Computed values

tetragonal CsZn₄BiAs₂ in P4/mmm, uniaxial strain ∥ [001]: -1% / HISS (remark: without LO-TO splitting) / highest zone-center phonon: 224 cm-1
orthorhombic Ti₃GeO₈ in Pmmm / r2SCAN+D3(BJ) (remark: without LO-TO splitting) / highest zone-center phonon: 838 cm-1
Nb3Mo2Pd in P4/mmm / PET-MAD-S 1.6 (machine-learned potential) (remark: without LO-TO splitting) / highest zone-center phonon: 243 cm-1
orthorhombic K₃CuO₂ in Ibam / HSE06 (remark: without LO-TO splitting) / highest zone-center phonon: 525 cm-1